DFT results

[DFT-r2SCAN] alpha-MgPd3 (space group I4/mmm), cadmium-for-palladium substitution (site 1 of 3), 4.17% Cd doping (remark: doubtful): density of states N(E) averaged over approximately EF ± 0.4 eV = 0.574 states/eV per atom
[DFT-PBE] Fe4Co3Ni (space group P4/mmm): density of states N(E) averaged over approximately EF ± 0.4 eV = 0.938 states/eV per atom, spin polarisation near the Fermi level = -66.69 %, modulus of rigidity (Hill average) = 67.13 GPa, Young's modulus E in the Hill approximation = 179.6 GPa, C11 = 222.3 GPa, C12 = 169.9 GPa
[r2SCAN+D3(BJ)] Mo3S8Ta (space group P-6m2), phosphorus-for-sulfur substitution (site 1 of 4), substituted fraction x = 1/24: density of states N(E) averaged over approximately EF ± 0.4 eV = 0.179 states/eV per atom
[DFT-PBEsol] CoCu2 (space group Fm-3m): density of states N(E) averaged over approximately EF ± 0.4 eV = 1.295 states/eV per atom, spin polarisation near the Fermi level = -70.45 %, largest single-site spin moment (m_max) = 1.442 μ_B
[DFT-PBE] beta-molybdenum digermanide, bismuth-for-germanium substitution, substituted fraction x = 1/18: density of states N(E) averaged over approximately EF ± 0.4 eV = 0.295 states/eV per atom
[DFT-PBE] Co4Cu7Si (space group P-43m): density of states N(E) averaged over approximately EF ± 0.4 eV = 1.131 states/eV per atom, spin polarisation near the Fermi level = -57.15 %, largest single-site spin moment (m_max) = 1.060 μ_B, energy of mixing ΔE_mix (reference states: CoSi2 and CoCu2, both in space group Fm-3m) = -12.91 meV/atom
[GFN1-xTB (tight binding)] Si8Ge6SnC (space group Cm): density of states N(E) averaged over approximately EF ± 0.4 eV = 0.347 states/eV per atom, energy of mixing ΔE_mix (reference states: Si4Ge3Sn and Si4Ge3C, both in space group Pm) = -17.66 meV/atom
[DFT-r2SCAN] C3Ta2V (space group I4/mmm), neutral missing tantalum atom, supercell of 30 atoms: density of states N(E) averaged over approximately EF ± 0.4 eV = 0.358 states/eV per atom